{"compound": "bare NiAl(110)", "system": "surface Al atom (bonded to 6 Ni and 4 Al, and to Br of the adsorbate; 0.1 Å above the adsorbate-free surface's top heavy atom; one of 2 alike) beside reacted SiBr4 (split into Br3Si (on Al and Ni) and Br (on Al and Ni)), coverage 1.08 per nm²", "method": "RPBE ΔSCF on r2SCAN+rVV10 geometries", "remark": "its lab check passed, but had no case like this; its calibration, in a metal, may not carry over; other products may be lower", "BE(Al 2p3/2) relative to the Fermi edge with single-line experimental calibration [eV]": 72.80}
{"compound": "gas-phase ion-pair formation e⁻ + MgHEt → MgEt⁺ + H⁻ + e⁻", "method": "ωB97M-V//ωB97X-D3(BJ)", "remark": "not checked against measurements", "thermodynamic threshold (T = 0 K) [eV]": 8.62}
{"compound": "low-density a-InGaZnO4 (ρ = 5.24 g/cm³)", "system": "Zn atom (bonded to 4 O; 3.25 Å from the defect) at interstitial H (charge -1; as a hydroxyl; nearest metals Zn at 2.7 Å, In at 2.8 Å, Ga at 2.8 Å, In at 3.0 Å and Zn at 3.1 Å)", "method": "HSE06 on r2SCAN geometries", "remark": "such values missed their lab check; a learned potential made the glass; metals trap two of the electrons, and in HSE06 such forms are almost never as stable as charge +1; includes a lasting rearrangement of the glass; the sign means little, as η is near 1", "⁶⁷Zn quadrupolar coupling constant C_Q [MHz]": -11.5}
{"compound": "zinc blende aluminum arsenide", "system": "carbon interstitial defect", "method": "HSE", "remark": "a lower state may be missing; this method missed its lab check on levels", "zero-phonon transition energy for hole capture by the q = -1 defect [eV]": 1.37, "lattice relaxation energy for hole capture by the -1 charge state [eV]": 0.51, "mean phonon energy of the q → q + 1 hole-capture transition with q = -1 [meV]": 37, "classical activation barrier to radiationless hole capture at a centre of charge -1 [eV]": 0.37, "emission peak energy for radiative hole capture in charge state -1 [eV]": 0.87, "PL FWHM (300 K, hole capture, initial charge -1) [eV]": 0.41}
{"compound": "gas-phase dissociative ionization e⁻ + TaCl4(acac) → TaCl3(acac)⁺ + Cl + 2 e⁻", "system": "acac: acetylacetonato", "method": "r2SCAN-D4//ωB97X-D3(BJ)", "remark": "not checked against measurements", "thermodynamic threshold (T = 0 K) [eV]": 9.99}
{"compound": "pristine C54-TiSi2(001)", "system": "reaction butanal → C4H7O* + H* (by C-H scission), slab cell with a surface area of 1.57 nm²", "method": "optB88-vdW//r2SCAN+rVV10", "remark": "r2SCAN+rVV10 missed its lab check on barriers; other bonds change too; the slab has a lower form", "ΔETS (vs. separated reactants) [eV]": -1.53}
{"compound": "alpha-alumina", "space_group": "No. 167", "system": "niobium substituting for aluminum, isotropic average, defect density 1e20 cm-3, -1 charge state, 3 unpaired spins, electron-phonon scattering not included", "method": "HSE06 (partly with r2SCAN force constants) + T-matrix and Boltzmann transport", "remark": "the same calculation in r2SCAN missed its lab check on dopants that give free carriers; the defect's scattering is probably a little low; leaves out scattering by the defect's spin or reorientation", "phonon thermal conductivity kph at 300 K for a Casimir length of 20 nm [W m-1 K-1]": 10.4, "phonon thermal conductivity kph at 300 K for a Casimir length of 100 nm [W m-1 K-1]": 15.8, "phonon thermal conductivity kph at 300 K for a Casimir length of 1000 nm [W m-1 K-1]": 22.6}
{"compound": "single gas-phase pair of neutral Zr and Os atoms", "system": "zero of energy at infinitely separated atoms, lowest electronic state obtained", "method": "scalar-relativistic Hartree-Fock", "remark": "not checked against measurements; lacks spin-orbit coupling, which matters here", "interaction energy at a separation of 1.1 Å [eV]": 137.6, "interaction energy at a separation of 1.2 Å [eV]": 83.16, "interaction energy at a separation of 1.3 Å [eV]": 49.73, "interaction energy at a separation of 1.4 Å [eV]": 29.10, "interaction energy at a separation of 1.5 Å [eV]": 16.54, "interaction energy at a separation of 1.6 Å [eV]": 9.155}
{"compound": "Ru(0001) surface with a 1/4 ML p(2×2) oxygen adlayer in hcp hollow sites", "system": "N atom (in C2H6N; bonded to 2 C, and to 2 Ru of the surface) of the adsorbed product of the step Hf(NMe2)4 → Hf(NMe2)3* + NMe2*, adsorbed at a surface density of 0.99 × 10¹⁴ per cm²", "method": "RPBE ΔSCF on r2SCAN+rVV10 geometries", "remark": "not checked against measurements; the product may have lower forms", "BE(N 1s) + Φ(adsorbate-free surface) − BE(N 1s, N bonded to 2 C and Hf in Hf(NMe2)4 gas) [eV]": 0.75}
{"compound": "near-interface Ga dangling bond backed by three N, SiO2 on the polar faces of GaN", "system": "0.7 Å into the GaN from interface 1, the Ga face, (0001), of GaN against SiO2, total charge 0, reaction: among the atoms of Ga• + HCl, a step that breaks O-H and forms Ga-Cl", "method": "LC-ωPBE", "remark": "one path at one site in one model; a more direct path may be much lower; an end point may not be fully relaxed; no saddle lies above both ends; not checked against measurements", "ΔETS vs. DB⁰ + HCl(g) [eV]": 0.76}
{"compound": "beta-silicon nitride", "system": "arsenic substituting for nitrogen, N site in a shell of 3 Si, mean radius 1.73 Å, charge states +2 and +1 with net moments of 0 μB and 1 μB respectively", "method": "HISS", "remark": "one charge is never the lowest (negative U); such values missed their lab check", "vertical emission energy for recombination of a conduction band electron with the defect in charge state +2 [eV]": 2.44, "vertical optical transition energy for electron ionization at q = +1 [eV]": 5.90, "vertical emission energy for radiative capture of a hole by the defect in charge state +1 [eV]": 0.72, "E_abs for hole photoemission to the valence band from q = +2 (vertical) [eV]": 4.18}
{"compound": "hexagonal gallium nitride", "system": "antimony substituting for nitrogen, μ_tot(q = +2) = 2 μB, μ_tot(q = +1) = 1 μB", "method": "DD-r2SCAN", "remark": "the spin is unsure; such values missed their lab check", "vertical emission energy for recombination of a conduction band electron with the defect in charge state +2 [eV]": 2.41, "vertical optical transition energy for electron ionization at q = +1 [eV]": 3.41, "vertical emission energy for radiative capture of a hole by the defect in charge state +1 [eV]": 0.28, "E_abs for hole photoemission to the valence band from q = +2 (vertical) [eV]": 1.28}
{"compound": "free-standing monolayer 1H-MoS2 with one Nb_Mo substitutional defect and one adsorbed K atom", "method": "rev-vdW-DF2 on r2SCAN+rVV10 geometries", "remark": "the same calculation in r2SCAN+rVV10 missed its lab check", "Eb at the lowest-energy site, relative to the free atom (positive = bound) [eV]": 3.49, "saddle-point energy for permeation relative to the free atom [eV]": 8.11, "energy of the lowest-energy site referenced to the adatom on the pristine sheet [eV]": -1.87, "energy difference between the penetration transition state and an adatom on the pristine sheet, positive if the transition state is higher [eV]": 9.73}
{"compound": "gas-phase dissociative electron attachment e⁻ + SiCpH → SiH⁻ + Cp", "method": "ωB97M-V//ωB97X-D3(BJ)", "remark": "not checked against measurements", "thermodynamic threshold (T = 0 K) [eV]": 2.00}
{"compound": "BH3 adsorbed on W(110)", "method": "RPBE//rev-vdW-DF2", "remark": "the same calculation in rev-vdW-DF2 missed its lab check", "E_ads (negative if bound) [eV]": -2.64}
{"compound": "monoclinic zirconia", "system": "nitrogen substituting for oxygen, charge 0, spin 1/2, on the O site with 3 Zr at a mean 2.09 Å, about C1 symmetry, nucleus: O with 3 Zr at 2.04 to 2.17 Å, 2.79 Å from the atom with the most spin", "method": "r2SCAN on HSE06 geometries", "remark": "this charge is never the stable one", "N↑ − N↓ in the atom's Voronoi cell [electrons]": 0.038}